Simulation summary

optB88-vdW gives Ti$_3$CN$_2$ [Immm] a density of states N(E) averaged over approximately E$_F$ ± 0.2 eV of 0.363 states/eV per atom.

GGA-PBE predicts that a (110)-oriented slab of GaSb (roughly 9 Å in thickness, outermost Sb sites occupied by N) has a density of states N(E) averaged over approximately E$_F$ ± 0.2 eV of 0.633 states/eV per atom.

WC gives B1 GeC a density of states N(E) averaged over approximately E$_F$ ± 0.2 eV of 0.424 states/eV per atom and an avg. Fermi velocity v$_F$ of 7.171 10⁵ m/s.

GGA-PBE gives TaSi$_2$(0 0 1) surface [Fddd] (6.5 Å thick film) a density of states N(E) averaged over approximately E$_F$ ± 0.2 eV of 0.946 states/eV per atom.

GGA-PBEsol gives TiIrO$_4$(0 1 0) surface [P2$_1$/c] (4.6 Å thick film) a density of states N(E) averaged over approximately E$_F$ ± 0.2 eV of 0.814 states/eV per atom.

optB86b-vdW+U predicts that TiWO4 [I-4m2] has a density of states N(E) averaged over approximately E$_F$ ± 0.2 eV of 0.323 states/eV per atom.

GGA-PBEsol gives TaW [Cmmm] a density of states N(E) averaged over approximately E$_F$ ± 0.2 eV of 0.709 states/eV per atom and an avg. Fermi velocity v$_F$ of 6.643 10⁵ m/s.

GGA-PBE gives hexagonal ReB$_2$(10$\bar{1}$0) surface (5.0 Å thick film) a density of states N(E) averaged over approximately E$_F$ ± 0.2 eV of 0.326 states/eV per atom.

GGA-PBEsol gives PdFe(11$\bar{2}$0) surface [R$\bar{3}$m] (9.5 Å thick film) a density of states N(E) averaged over approximately E$_F$ ± 0.2 eV of 0.900 states/eV per atom, a spin polarization around the Fermi energy of -66.03 % and a highest spin moment of any atom of 3.193 μ_B.

LDA gives alpha-ThSi2-type LaSi$_2$(1 0 0) surface (6.5 Å thick film) (remark: doubtful) a density of states N(E) averaged over approximately E$_F$ ± 0.2 eV of 0.653 states/eV per atom.

LDA predicts that the (110) surface of SrSi2 [I41/amd] (7.7 Å film) has a density of states N(E) averaged over approximately E$_F$ ± 0.2 eV of 0.462 states/eV per atom.

LDA predicts that a (110)-oriented slab of Cu (roughly 10 Å in thickness, outermost Cu sites occupied by Fe) (remark: doubtful) has a density of states N(E) averaged over approximately E$_F$ ± 0.2 eV of 0.680 states/eV per atom.